Task: estimate the DFT-PBEsol result for P diffusion along the coincidence interface of Rh(111) with Al-terminated α-Al<sub>2</sub>O<sub>3</sub>(0001) (matched at 3:1 surface cells, rotated by 30°, Al2O3 strained by -2.2% and -2.2%) (remark: the same calculation in r2SCAN missed its lab check; an idealized interface; the cell's two interfaces act on each other across the thin layer).
Answer: E<sub>seg</sub> relative to the most stable bulk Rh site (negative = bound) -0.87 eV

Task: estimate the r2SCAN on r2SCAN+rVV10 geometries result for a surface Zn atom (bonded to 3 O, and to O of the adsorbate; 1.4 Å below the adsorbate-free surface's top heavy atom; one of 2 alike) beside the adsorbed product of the step OH* + HCOOH → O2CH* + H2O on hydroxyl-covered wurtzite-type ZnO(0001) bearing 5.6 bridge-bonded OH groups per square nanometer (coverage 0.92 per nm²) (remark: the slab has an unscreened polarization field; the product may have lower forms).
Answer: Bader atomic charge q(Zn) in the electronic ground state 1.29 e, QTAIM charge of Zn in the presence of the core hole, including the hole's charge 1.89 e and range of initial-state Zn 2p3/2 core-level shifts among like atoms (max − min) 0.27 eV

Task: estimate the r2SCAN+rVV10 result for substitutional point defect Mo_N in an unsupported h-BN monolayer.
Answer: preferred charge state when the Fermi level lies at the middle of the band gap 0.00 e

Task: estimate the r2SCAN on HSE06 geometries result for In on Si's site next to interstitial Cr in diamond cubic Si (space group Fd-3m) (charge 0, spin 5/2, about C3v symmetry, nucleus: Cr with 9 Si at 2.50 to 2.81 Å and 1 In at 2.64 Å, part of the defect and with the most spin) (remark: not checked against measurements).
Answer: chromium-53 nuclear quadrupole coupling constant (NQCC) 1.69 MHz

Task: estimate the TASK result for W on Ga's site with added H near the interface of amorphous Al2O3 on β-Ga2O3(-201) (2.3 Å into the β-Ga2O3 from interface 1) (remark: one site in one model; a metastable level in HSE06; the passivant doesn't stay bonded at the defect; its depth differs with its charge; not checked against measurements).
Answer: E(+2/+1) − E<sub>V</sub>(β-Ga<sub>2</sub>O<sub>3</sub>) 3.61 eV and E(+1/0) − E<sub>V</sub>(β-Ga<sub>2</sub>O<sub>3</sub>) 3.03 eV

Task: estimate the HSE06 ΔSCF on r2SCAN geometries result for the N-F pair (N<sub>O</sub>–F<sub>O</sub>) in cubic Y<sub>2</sub>O<sub>3</sub> (charge 0, atom: N with 4 Y at 2.20 to 2.27 Å, part of the defect) (remark: such values missed their lab check).
Answer: N 1s binding energy minus that of nitrogen substituting for oxygen in charge state -1 0.42 eV

Q: What does a mean-field microkinetic model on rev-vdW-DF2 (worse than guessing on published processes) give for plasma-free ALD of CoAl on Al/Co-terminated CoAl(110) using CoCl2(TMEDA) followed by AlCl3 and then H2 (doses: 10 Pa for 2 s then 100 Pa for 10 s then 100 Pa for 10 s, with 5 s purges, tmeda: tetramethylethylenediamine) (remark: this model missed its lab check; the model has no sink for the precursor's carbon, so any that stays limits growth; self-limited growth, off the film's composition)?
A: The net growth per cycle (GPC) of Al at 300 °C is 0.00 atoms/nm², the net growth per cycle (GPC) of Co at 300 °C is 0.23 atoms/nm², the net growth per cycle (GPC) of Al at 400 °C is 0.00 atoms/nm² and the net growth per cycle (GPC) of Co at 400 °C is 1.2 atoms/nm².

Task: estimate the DFT-r2SCAN result for an O atom (bonded to 2 Ga and 1 Zn; 3.93 Å from the defect) at interstitial H (charge +1; as a hydroxyl; nearest metals Ga at 2.3 Å, Ga at 2.6 Å, In at 2.7 Å, Zn at 3.0 Å and Ga at 3.2 Å) in amorphous In-Ga-Zn oxide (In:Ga:Zn = 1:4:1) (remark: not checked against measurements; a learned potential made the glass; without the cell's charged background, about 0.2 eV higher per unit of positive charge; with the core hole its sign may differ).
Answer: initial-state O 1s core-level binding energy shift relative to the O average in the defect-free film -0.19 eV and ΔE<sub>B</sub>(O 1s, initial state) with respect to the same site in the defect-free cell 0.22 eV

Task: estimate the PBEsol on HSE06 geometries result for Ca on Al's site next to a vacancy of Al in α-Al2O3 (space group R-3c) (charge -3, spin 1/2, about C1 symmetry).
Answer: net unpaired spin on all aluminum atoms combined 0.01 electrons, net unpaired spin on all calcium atoms combined 0.01 electrons and net unpaired spin on all oxygen atoms combined 0.98 electrons

Task: estimate the HSE06 ΔSCF on r2SCAN geometries result for an O atom (neighbours Zn at 1.97 Å (which has 3 O), Zn at 1.98 Å (4 O), Zn at 1.98 Å (3 O), Zn at 1.98 Å (4 O); 2.65 Å from the defect) at an O vacancy (charge 0; the missing O was bonded to 4 Zn; nearest metals Zn at 1.5 Å, Zn at 1.8 Å, Zn at 1.9 Å, Zn at 2.5 Å and Zn at 3.3 Å) in amorphous Ga-Zn oxide (Ga:Zn = 1:5) (remark: not checked against measurements; a learned potential made the glass).
Answer: O 1s core-level binding energy shift relative to the O average in the defect-free film -0.17 eV

Task: estimate the DD-RSH-CAM result for Cr on Zr's site in monoclinic ZrO2 (space group P21/c) (remark: this method missed its lab check on levels).
Answer: E<sub>ZPL</sub> (hole capture, initial charge -2) 4.87 eV, relaxation energy E<sub>rel</sub> (hole capture, initial charge -2) 2.23 eV, avg. phonon energy (h⁺ capture at q = -2) 50 meV, lower bound on the Huang–Rhys factor S for hole capture in charge state -2 44.7, classical barrier for nonradiative hole capture in charge state -2 0.78 eV and peak emission energy E<sub>em</sub> for hole capture at charge -2 (if radiative) 2.64 eV

Q: What does PBEsol ΔSCF on r2SCAN+rVV10 geometries give for a Si atom (bonded to 4 F, and to O of the surface) of intact adsorbed SiF4 on fluorinated monoclinic HfO2(001), with 7.6 bridging F per nm² (coverage 0.95 per nm²) (remark: its lab check passed, but had no case like this; one of several forms of this termination; the surface is metastable, as it has a lower form; at best metastable, as a reacted form is lower)?
A: The Si 2p3/2 core-level binding energy (CLBE, from the surface's pre-adsorption vacuum level, aligned to one measured peak) is 109.45 eV.

Task: estimate the PBE0-D3(BJ)//ωB97X-D3(BJ) result for the gas-phase reaction Pt(CH<sub>3</sub>)<sub>2</sub>(cod) + Al(CH<sub>3</sub>)<sub>2</sub>Cl → Pt(CH<sub>3</sub>)Cl(cod) + Al(CH<sub>3</sub>)<sub>3</sub> (cod: 1,5-cyclooctadiene) (remark: not checked against measurements).
Answer: 298 K reaction enthalpy 49.7 kJ mol⁻¹

Q: What does rev-vdW-DF2 give for the TS for N hopping inward at Ni(111) in its ferromagnetic state (2.1 N atoms/nm², between its most stable site on the surface and that up to 2.15 Å deep)?
A: The frequency ν of the softer of the two N vibrations perpendicular to the diffusion path, host held fixed is 456 cm^-1 and the higher of the two N vibrational frequencies perpendicular to the path (host atoms fixed) is 748 cm^-1.

Task: estimate the DFT-r2SCAN result for the polar Pca2₁ phase of Hf<sub>0.25</sub>Zr<sub>0.75</sub>O<sub>2</sub> with 6.25 cat.% Sr and compensating vacancies on 3.12% of O sites (stress-free, one quasi-random Zr23Hf7Sr2O62 cell, single domain, axis 1 the long one and 3 along the polarization as counted from fluorite) (remark: not checked against measurements).
Answer: piezoelectric coefficient e<sub>33</sub> -1.35 C/m2, piezoelectric coefficient e<sub>31</sub> -1.46 C/m2, piezoelectric coefficient e<sub>32</sub> -1.97 C/m2, piezoelectric coefficient e<sub>15</sub> -0.41 C/m2 and piezoelectric coefficient e<sub>24</sub> 0.53 C/m2

Q: What does rev-vdW-DF2//r2SCAN+rVV10 give for the etch step (*Ge)(*GeH)2Ge(OH) + H2O(g) + NH3(g) → (*GeH)2Ge(OH)2 + *GeH + NH3(g) (H2O breaking the Ge-Ge back bond, with NH3 as the proton's relay) on H-terminated Ge(110) (one H per surface Ge atom) (1.36 nm² cell) (remark: r2SCAN+rVV10 missed its lab check on barriers; a higher saddle may lie on the way; the saddle covers only a later part of the step)?
A: The forward barrier from the adsorbed state is 1.74 eV and the barrier height relative to the separated reactants is 0.89 eV.